We ran HSE06 ΔSCF on r2SCAN geometries on the O atom (of those within 4 Å) whose 1s level changes most at an O vacancy (charge 0) in amorphous In-Zn oxide (In:Zn = 5:1) (remark: not checked against measurements; a learned potential made the glass; most sites may ionize in a larger cell; some sites aren't minima in HSE06; some sites include a lasting rearrangement of the glass) and found that its O 1s BE shift vs. the defect-free film's O mean (average of 21 sites) is 0.03 eV, its O 1s core-level binding energy shift relative to the O average in the defect-free film (minimum over 21 sites) is -0.99 eV, its O 1s core-level shift (CLS) from the mean O 1s BE of the defect-free film, maximum across 21 sites is 0.58 eV, its dispersion (1 s.d.) of oxygen 1s core-level shifts among 21 sites is 0.40 eV, its average O 1s BE shift for the 3 sites with 2 In and 2 Zn nearest neighbors (vs. the O mean in the defect-free film) is 0.00 eV and its average O 1s binding energy shift of the 4 O atoms coordinated by 3 In, with respect to the O average in the defect-free film is -0.52 eV. We ran r2SCAN with HSE06 band edges on a cobalt interstitial in ordered AlSb0.125As0.875 in F-43m, #216 (ordered alloy) (remark: a lower state may be missing; less sure for a partly filled d or f shell) and found that its ε(+/0) − Ev is 1.60 eV and its Ec − ε(+/0) is 0.05 eV. When a Ga atom (with a share of the trapped electrons; neighbours O at 1.84, 1.89 and 1.92 Å; nearest metal Ga at 2.45 Å; 1.56 Å from the defect) at an O vacancy (charge 0; the missing O was bonded to 2 Ga and 1 Zn; nearest metals Ga at 1.6 Å, Ga at 1.6 Å, Zn at 2.3 Å, Ga at 2.9 Å and Ga at 3.2 Å) in amorphous Ga-Zn oxide (Ga:Zn = 5:1) is calculated with HSE06 on r2SCAN geometries (remark: such values missed their lab check; a learned potential made the glass), the C_Q(⁷¹Ga) is 21.5 MHz and the EFG asymmetry parameter η is 0.52. We ran r2SCAN molecular dynamics on the recoil ejection of Hf from the surface of (-111) facet of monoclinic HfO2, bare before replacement of O by 2 Br at 3.1 nm⁻² (kick along the outward normal to the Hf atom, which has 5 Hf-O and 2 Hf-Br bonds to the surface and lies 2.43 Å below the highest atom, 1.31 nm² cell at 0 K, one trajectory after a recoil of 18.24 eV, the departing fragment being the kicked atoms with any ligands that hung on them, less any that have broken away) (remark: may be off, as the trajectory didn't conserve energy well) and found that its perpendicular kinetic energy of the ejecting fragment, t = 13.35 fs is 16.03 eV, its perpendicular kinetic energy of the ejecting fragment, t = 24.68 fs is 12.34 eV, its perpendicular kinetic energy of the ejecting fragment, t = 40.73 fs is 8.04 eV, its perpendicular kinetic energy of the ejecting fragment, t = 58.73 fs is 5.01 eV, its perpendicular kinetic energy of the ejecting fragment, t = 85.73 fs is 2.35 eV and its perpendicular kinetic energy of the ejecting fragment, t = 121.73 fs is 1.19 eV. We ran RPBE//rev-vdW-DF2 on Rh(hfac)(CO)2* → Rh(hfac)(CO)* + CO* on Rh(211) with 5.6 O atoms nm⁻² preadsorbed (1.78 nm² cell, hfac: hexafluoroacetylacetonate) and found that its transition-state level on the energy profile, with the gas-phase reactant as zero is 0.47 eV. When the oxygen-vacancy–nitrogen complex near the interface of amorphous-SiO2-capped monolayer MoS2 (within non-crystalline SiO2, 1.8 Å from interface no. 1) is calculated with TASK (remark: one site in one model; the same calculation in HSE06 missed its lab check), the ε(0/-1) − E_VBM (monolayer MoS2) is 0.79 eV. We ran DD-PBE0 on HSE06 geometries on the beryllium–beryllium complex (Be_{Si}–Be_{Si}) in 4H-silicon carbide (4H polytype, charge -1, spin 1/2, on the hexagonal site of Si and the hexagonal site of Si, about C1 symmetry, nucleus: C with 3 Si at 1.86 to 1.87 Å, with the most spin) and found that its ¹³C isotropic hyperfine parameter a_iso is 47.5 MHz, its anisotropic ¹³C HFC A_aniso (A∥ = A_iso + 2A_aniso) is 44.1 MHz and its Voronoi atomic spin population ρ is 0.470 electrons. When the (221) surface of Co in Fm-3m (unreconstructed, vicinal to (111)) is calculated with RPBE on rescaled PBEsol geometries (remark: not checked against measurements), the surface energy γ is 2.1 J m-2. In experiments on Co (Fm-3m), the mean surface energy is 2.282 J/m² (high temperature, near melting point). When the reaction ScCp2Cl* → ScCp2* + Cl* on Al/Sc-terminated Al3Sc(111) precovered with 10.3 Sc per nm² (2.03 nm² surface supercell) is calculated with harmonic transition-state theory on optB88-vdW//rev-vdW-DF2 (remark: the same calculation in rev-vdW-DF2 missed its lab check on clean surfaces' barriers; the program warned about an electronic state; an adsorbed state may be short-lived; it may split as it lands; may be too fast, as any rise to the separated fragments isn't counted), the log10 k_fwd (s⁻¹) at 200 °C is 11.4, the log10 k_fwd (s⁻¹) at 300 °C is 11.6 and the log10 k_fwd (s⁻¹) at 400 °C is 11.8. When the dissociation of adsorbed SiHCl into adsorbed SiH and Cl on Ni/Si-terminated NiSi(010) (b < a < c setting) is calculated with rev-vdW-DF2 (remark: the saddle is mainly another motion than the bond's breaking), the Si-Cl bond length in the transition state (breaking bond) is 2.11 Å, the TS imaginary mode frequency with a frozen slab (absolute value) is 96 cm⁻¹, the net adsorbate charge at the transition state from Bader analysis is -0.06 e and the ΔZPE‡ (forward) is -0.02 eV. We ran r2SCAN on a Ga atom (bonded to 4 O; 3.29 Å from the defect) at interstitial H (charge +1; as a hydroxyl; nearest metals Zn at 2.3 Å, Ga at 2.4 Å, Zn at 2.5 Å, Ga at 2.6 Å and Zn at 3.1 Å) in a-In–Ga–Zn–O with cation ratio In:Ga:Zn = 1:1:4 (remark: such values missed their lab check; a learned potential made the glass; includes a lasting rearrangement of the glass) and found that its C_Q(⁷¹Ga) is 11.4 MHz and its EFG asymmetry parameter η is 0.74. We ran HISS on interstitial O in wurtzite ZnO in P63mc (net spin 1 μB at charge +1 and 0 μB at charge 0) (remark: such values missed their lab check) and found that its emission bandwidth at 0 K for electron capture by a center of charge +1 is 0.58 eV. When F on O's site next to Ge on Al's site in alpha-Al2O3 in R-3c (charge +1, spin 1/2, about C1 symmetry, nucleus: O with 3 Al at 1.85 to 1.99 Å and 1 Ge at 1.89 Å, 1.89 Å from the atom with the most spin) is calculated with r2SCAN on HSE06 geometries (remark: this charge is never the stable one), the electric quadrupole interaction constant eQV_zz/h of O-17 is 3.16 MHz and the Voronoi atomic spin population ρ is 0.111 electrons. When the band of the Si-O stretch of OH bonded to La and Si (mixed with the Si-O stretch of OH bonded to Si; the lower in wavenumber of 2 such; one mode per cell) at the reacting site after the step La-O-H* + HfCl4 → La-O-HfCl3* + HCl (earlier: LaCp3 binds at O-H and loses Cp as CpH, then H2O replaces the grafted group's Cp with OH, releasing CpH (twice)) on (101) surface of α-cristobalite SiO2 with 4.9 Q³ silanols/nm² (1.6 nm² supercell) is calculated with rev-vdW-DF2 (remark: not checked against measurements; the product may have lower forms), the out-of-plane IR intensity per cell is 53 km/mol. When gaseous Te(NEtMe)2 (name: bis(ethylmethylamido)tellurium) is calculated with binary-encounter-Bethe (BEB) theory on Hartree-Fock orbitals with an ωB97M-V threshold (remark: not checked against measurements), the electron-impact TICS at 8 eV is 0.0657 Å², the electron-impact TICS at 10 eV is 0.912 Å², the electron-impact TICS at 12 eV is 2.11 Å², the electron-impact TICS at 15 eV is 4.40 Å², the electron-impact TICS at 20 eV is 9.75 Å² and the electron-impact TICS at 30 eV is 17.7 Å². When chromium diffusion via vacancies in Ta2N (ditantalum nitride) in P-31m, #162 (substituting for Ta, as a complex with a vacant Ta site) is calculated with RPBE on r2SCAN geometries, the μ(Cr) in the lowest-energy state is 1.67 μB. When MoCl4 on the (321) surface of molybdenum precovered with 7.2 chlorine atoms per nm² (1.11 nm² surface supercell) is calculated with rev-vdW-DF2 (remark: the layer rearranges into a higher form than its reference, and a lower one may exist; an adsorbed state may be short-lived; it may split as it lands), the q_Bader(ads) is -1.53 e, the change in work function due to adsorption is -0.18 eV and the top harmonic vibrational frequency of the adsorbed species is 308 cm⁻¹. We ran PBEsol on B migration along the Σ9 (114)[1-10] symmetric tilt GB of bcc W (remark: the same calculation in r2SCAN missed its lab check) and found that its energy barrier for interstitial boron migration parallel to [1-10] is 2.15 eV and its energy barrier for interstitial boron migration parallel to [22-1] is 4.35 eV. We ran RPBE//rev-vdW-DF2 on SiHI2 adsorbed on a silicon-terminated Mo3Si(110) slab precovered with 5.9 oxygen atoms per nm² (1.35 nm² surface supercell) (remark: the same calculation in rev-vdW-DF2 missed its lab check on clean surfaces; the layer rearranges into a higher form than its reference, and a lower one may exist) and found that its E_f [HI(g)/SiH4(g)/H2(g) reference] is -1.69 eV. We ran r2SCAN on HSE06 geometries on the titanium–phosphorus complex (Ti_{Si}–P_{Si}) in beta-silicon nitride (charge 0, spin 1/2, about C1 symmetry, nucleus: N with 3 Si at 1.74 to 1.76 Å, 3.16 Å from the atom with the most spin) (remark: in a test radical the isotropic part was over 25% off the all-electron value) and found that its ¹⁴N isotropic hyperfine coupling constant is 8.13 MHz and its nitrogen-14 anisotropic hyperfine parameter (A∥ − a)/2 is 0.70 MHz. When the conversion of 5 gaseous TiI4, 4 gaseous SiCl4 and 18 gaseous H2 into solid Ti5Si4, 16 gaseous HCl and 20 gaseous HI is calculated with CCSD(T) with measured sublimation enthalpies and rev-vdW-DF2's formation energy of the solid, the reaction enthalpy at 298 K is 24.30 eV. When interstitial F at the Σ7 (321)[-111] STGB in CsCl-type NiAl (solute coverage of one atom per 0.92 nm²) is calculated with PBEsol (remark: not checked against measurements), the change in ideal work of separation per segregant atom, Rice-Wang thermodynamic model, segregant remaining at its as-fractured site (negative if embrittling) is -0.47 eV. When magnesium-site cobalt in MgO (magnesium oxide) (charge 0, spin 3/2, about D2h symmetry, nucleus: Co with 6 O at 2.12 to 2.13 Å, part of the defect and with the most spin) is calculated with HSE06, the Voronoi atomic spin population ρ is 2.720 electrons, the Ns↑ − Ns↓ in the atom's PAW sphere is 0.006 electrons, the p-orbital spin population in the atom's PAW sphere is 0.009 electrons and the Nd↑ − Nd↓ in the atom's PAW sphere is 2.695 electrons. We ran rev-vdW-DF2//r2SCAN+rVV10 on initially bare rutile GeO2(110), after adsorbing 1.9 HBr per nm² (1.07 nm² cell) (remark: sensitive to the slab's thickness) and found that its vacuum-level shift ΔE_vac from the unmodified surface, with the slab-interior potential as reference is -0.26 eV. When AlH3(N(CH3)3) adsorbed on Ru(0001) precovered with 3.1 Me-amd per nm² (1.59 nm² cell, Me-amd: N,N'-dimethylacetamidinate) is calculated with r2SCAN+rVV10//rev-vdW-DF2 (remark: a rough estimate, and no saddle), the energy for the molecule to squeeze through the adlayer, with the gas-phase molecule as zero is -0.03 eV. We ran RPBE on diffusion of the pair of substitutional Ta and a vacancy on Si sites along the (114)[1-10] symmetric tilt grain boundary in C11b WSi2 (remark: not checked against measurements) and found that its migration energy barrier in the [1-10] direction is 2.57 eV, its migration energy barrier in the [22-1] direction is 4.45 eV and its lowest-direction migration energy relative to bulk is 1.25 eV. When fluorine incorporated in place of oxygen in an amorphous oxide of In, Ga and Zn in the atomic ratio 1:3:2 (O site originally coordinated by two Ga at 1.86 and 1.89 Å and one In at 2.19 Å) is calculated with DD-PBE0 (remark: a learned potential made the glass; not checked against measurements; one site in one model), the Fermi level, counted upwards from the conduction band minimum, at which the ion takes two electrons and parts into a neutral O vacancy and a distant ion (charge +1) is -0.09 eV. When Ir on Ti's site in Pb2ZrTiO6 in R3m is calculated with r2SCAN with HSE06 band edges (remark: such peaks were too low in GaN), the luminescence band maximum for radiative capture of an electron by the defect with charge 0 is 1.48 eV. We ran r2SCAN on an In atom (bonded to 5 O; to 6 O without the defect; 2.94 Å from the defect) at interstitial H (charge -1; as a hydroxyl; nearest metals Ga at 2.3 Å, In at 2.5 Å, Ga at 2.5 Å, In at 2.6 Å and In at 2.9 Å) in a-In–Ga–Zn–O with cation ratio In:Ga:Zn = 3:2:1 (remark: such values missed their lab check, which had only other elements; a learned potential made the glass; metals trap two of the electrons, and in HSE06 such forms are almost never as stable as charge +1; includes a lasting rearrangement of the glass) and found that its quadrupole coupling constant C_Q of ¹¹⁵In is -209 MHz and its EFG asymmetry parameter η is 0.54. We ran dielectric-dependent range-separated hybrid r2SCAN on arsenic atom replacing tin in a free-standing 1T-SnSe2 monolayer and found that its most stable charge state for EF at midgap is 0.00 e, its highest accessible stable charge state q is 1 e and its q_min (stable charge states) is -1 e. When an O atom (neighbours Ga at 1.83 Å (which has 4 O), Ga at 1.93 Å (5 O), Ga at 1.97 Å (4 O); 3.03 Å from the defect) at an O vacancy (charge 0; the missing O was bonded to 3 Ga; nearest metals Ga at 1.4 Å, Ga at 1.7 Å, Ga at 2.3 Å, Ga at 3.3 Å and Ga at 3.4 Å) in amorphous Ga2O3 is calculated with r2SCAN with half a core hole (remark: such values missed their lab check; a learned potential made the glass; includes a lasting rearrangement of the glass), the change in oxygen K-edge X-ray absorption onset energy from that of the same atom without the defect is -0.98 eV and the O K-edge XANES centroid shift (same atom, with defect minus without) is -0.04 eV. We ran binary-encounter-Bethe (BEB) theory on G0W0 levels//ωB97X-D3(BJ) on gaseous PCl2(NEt2) (name: dichloro(diethylamino)phosphine) (remark: not checked against measurements) and found that its electron-impact TICS at 70 eV is 24.2 Å², its electron-impact TICS at 100 eV is 23.3 Å², its electron-impact TICS at 200 eV is 18.1 Å², its electron-impact TICS at 500 eV is 10.5 Å² and its electron-impact TICS at 1000 eV is 6.28 Å².